Calculated properties

Q: What does r2SCAN give for a Ga atom (bonded to 5 O; 3.44 Å from the defect) at interstitial H (charge +1; as a hydroxyl; nearest metals Ga at 2.5 Å, Ga at 2.6 Å, In at 2.7 Å, In at 2.8 Å and In at 2.9 Å) in amorphous indium-gallium oxide (2:1 In:Ga) (remark: such values missed their lab check; a learned potential made the glass)?
A: The NQCC C_Q for Ga-71 is -19.4 MHz and the quadrupolar asymmetry is 0.80.

Q: What does B3LYP-D4/C-PCM give for the second transition state in the aqueous cleavage of the Si-O bond of Si(NHSiH3)(OSiH3)(OH)-OSiH3 (a cluster model of silicon oxynitride) by HF2⁻ (3 further explicit waters, etchant at 1 mol/L, associative path; at this point: H transfer) (remark: the vibrations don't confirm a saddle)?
A: The Si–O distance to the leaving group is 1.872 Å and the magnitude of the imaginary wavenumber is 29 1/cm.

Task: estimate the r2SCAN result for an SnS-type monolayer of GeS (at -4% biaxial strain, in a form with the cell's two metals shifted opposite ways, on the polar form's lattice) (remark: not checked against measurements; the gap closes away from the polar form, so it's sensitive to the k-mesh).
Answer: total energy with respect to the polar structure 258.93 meV per 4-atom cell

Task: estimate the rev-vdW-DF2//r2SCAN+rVV10 result for the reaction Ga(Me2amd)3* → Ga vacancy + Ga(Me2amd)3(g) (Me2amd = N,N'-dimethylacetamidinate) at a top Ga atom (originally bonded to 3 F and 2 O) on fluorinated β-Ga2O3(010), with 11.6 F per nm² (1.37 nm² cell) (remark: not checked against measurements; a state is an ion pair, not a neutral adsorbed molecule; a state may be metastable; the surface is metastable, as it has a lower form).
Answer: E_des of the etch product 4.82 eV

Q: What does PBEsol + defect scattering theory give for Cu on Al's site in Al3Sc in Pm-3m (remark: not checked against measurements)?
A: The dilute-limit defect resistivity per at.% is 3.92 μΩ cm per at.%.

Q: What does r2SCAN+rVV10 give for a 5-atom Cu cluster on 4H-SiC(0001), with one H on each top Si atom (unreacted with the surface) (remark: this method missed its lab check; rests on an intact structure that is metastable against reacting with the surface; the flat form isn't level)?
A: The energy of the heaped or upright form less the flat-lying form is -0.17 eV.

Q: What does transition-state theory on optB88-vdW//r2SCAN+rVV10 give for the reaction O-H* + Hf(NO3)4 → O-Hf(NO3)3* + HNO3 on hydroxylated m-ZrO2(-111) with 4.5 bridging OH/nm² (supercell area 1.33 nm², p_gas = 10 Pa) (remark: not checked against measurements)?
A: The −kB d ln k_des/d(1/T) of the gaseous product at 250 °C is 0.86 eV and the log10 of the rate coefficient for desorption of the gaseous product in s⁻¹ at 250 °C is 10.1.

Q: What does transition-state theory on HSE06-D3(BJ)//r2SCAN+rVV10 give for C6H6 adsorbed on methylated amorphous SiO2 (a model of SiOCH), with 2.8 Si-CH3 and 1.4 OH per nm² (1.45 nm² cell, gas at 10 Pa) (remark: not checked against measurements; one patch of a glass that a learned potential made; the slab may have a lower form)?
A: The lg θeq for molecular adsorption at 250 °C, with no reactions considered is -5.0.